| Crystal | Symmetry | Case | Method | Remark | Substitution energy E_sub [eV] |
|---|---|---|---|---|---|
| wolframite-type InVO4 | P2/c | Ti substituting for In, 1 in 4 | r²SCAN+D3(BJ) | - | -3.99 |
| Ni5O8 | R-3m, rhombohedral | S_O (3-fold site), 1-in-16 replacement | DFT (PBEsol) | doubtful | 1.18 |
| Sc3VRu4 | P4/mmm, tetragonal | Zr_Sc (14-fold site), 1-in-12 replacement | r2SCAN meta-GGA | - | -0.30 |
| Ca2PtGe2 | C2/m, monoclinic | Pb_Ge (4-fold site), 1-in-12 replacement | rMS-RPBEl | doubtful: it includes the strain energy of another functional's geometry | 0.65 |
| TiPt4S3Se7 | P3m1, trigonal | I_S (site 1 of 3), 1-in-9 replacement | DFT-LDA | doubtful: it includes the strain energy of another functional's geometry | 0.75 |
| Al5N3O3 | Pmm2 | S substituting for O (2-fold site), 1 in 12 | DFT (PBEsol) | - | 3.17 |
| Pt2Te | P63/mmc, hexagonal | I_Te, 1-in-8 replacement | r2SCAN meta-GGA | - | 1.25 |
| Ti2In5 | P4/mbm | Nb substituting for Ti, 1 in 8 | DFT (PBEsol) | - | 0.30 |